First-principles data

PBEsol+DMFT gives a neutral Ti vacancy in TiNi6Zn (P4/mmm) (32-atom cell) a highest long-lived on-site d-electron moment in the paramagnetic (PM) phase of 0.245 μB and a largest unscreened (instantaneous) d-shell local moment of 1.623 μB.